DFT results

[GGA-PBEsol] orthorhombic MoNb6Rh [Cmmm, No. 65]: elastic Debye temperature = 379.2 K
[GGA-PBEsol] orthorhombic As5B2In3 [Imm2, No. 44]: elastic Debye temperature = 319.9 K